MS0 run on tetragonal AgPt5 (#123), V_Ag^{0}, 24 atoms per supercell finished: density of states within about 0.4 eV of the Fermi level = 1.274 states/eV per atom
DFT-PBEsol run on monoclinic CdAg2SiSeTe3(010) (#8), 4.4 Å thick film finished: ionization energy = 5.18 eV
DFT (LDA) run on hexagonal GaZr4C2P (#187) finished: density of states within about 0.4 eV of the Fermi level = 0.435 states/eV per atom
DFT-r2SCAN run on hexagonal GaCuHf (#189) finished: density of states within about 0.4 eV of the Fermi level = 0.295 states/eV per atom
DFT-PBEsol run on CdZn3Se3Te (R3m) (remark: doubtful) finished: mean electronic relative permittivity = 8.532, long-wavelength refractive index (mean over directions) = 2.921
DFT-HSE06 run on cubic NH4At (#215), As_N, substituted fraction x = 1/8 finished: calculated widest gap near the Fermi level = 3.373 eV, calculated gap between filled and empty levels = 3.373 eV
MS-PBEl run on orthorhombic SnNi5As2(001) (#71), 11.1 Å thick film finished: density of states within about 0.2 eV of the Fermi level = 0.629 states/eV per atom
r2SCAN+rVV10 run on face-centered cubic metallic silver finished: density of states within about 0.2 eV of the Fermi level = 0.259 states/eV per atom, mean Fermi velocity = 14.65 10⁵ m/s
MACE-MPA-0 (machine-learned potential) run on monoclinic Ni2Se3S (#12), two-dimensional structure, 1 monolayer (remark: doubtful: it includes the strain energy of another functional's geometry) finished: energy of formation = -0.19 eV/atom
SevenNet-0 (machine-learned potential) run on delafossite copper aluminum dioxide (#166), As_O, substituted fraction x = 1/14 finished: substitution energy = 6.74 eV
DFT-r2SCAN run on Mo2S2SeTe, sheet (remark: doubtful) finished: ionization energy = 5.28 eV
DFT-PBEsol run on tetragonal Al2NiIr2Ru3 (#123) finished: volume = 13.1 Å³/atom